As measured, unstrained GaAs (zincblende, F-43m) has a band gap of 1.4 eV. Calculations on gallium arsenide (GaAs) (ε = -1.5% along [110], all other strain components zero) with PBE0@PBE yield a calculated band gap of 2.0 eV.
When Au (Fm-3m) is measured, the bulk modulus is 167 GPa. With vdW-DF2, we obtain for gold (Au) a bulk modulus of 114 GPa.
Calculations on kotulskite (palladium monotelluride) (P6_3/mmc) with GGA-PBE yield a density of states within about 0.2 eV of the Fermi level of 0.496 states/eV per atom and a mean Fermi velocity of 5.810 10⁵ m/s.
With GGA-PBE, we obtain for LaYNb2O8 (C2) (remark: doubtful: it includes the strain energy of another functional's geometry) a formation energy of -3.1 eV/atom.
As measured, NiAl (Pm-3m) has a resistivity of 9.3 μΩ cm (300 K). As measured, NiAl (β, Pm-3m) has a resistivity of 8.4 μΩ cm (298 K). With GGA-PBEsol, we obtain for nickel monoaluminide (NiAl) (R-3m) a resistivity from phonons at 300 K (in the basal plane) of 7.069 μΩ cm, a resistivity from phonons at 300 K (along c) of 3.581 μΩ cm, an electron-phonon coupling constant λ of 0.191 and an electrons' mean free path at 300 K of 18.52 nm.
With GGA-PBEsol, we obtain for TiRhIrAl (P4mm) a density of 10.96 g/cm³, a mean distance to the nearest neighbour of 2.623 Å, a lattice constant a of 3.097 Å, a lattice constant c of 5.847 Å and a mean distance from the Ir site to its 8 nearest neighbours of 2.640 Å.
With PET-OMAD-S (machine-learned potential), we obtain for Hf2NbCN2 (P3m1) a bulk modulus of 257 GPa.
Calculations on CaAlSiH (P3m1) with DFT-LDA yield a volume of 16 Å³/atom.